Computed values

Crystal & Symmetry & Theory & Volume [Å³/atom] \\
\hline
hexagonal Sb3Se4 & No. 176 & PET-OMAD-S (machine-learned potential) & 27 \\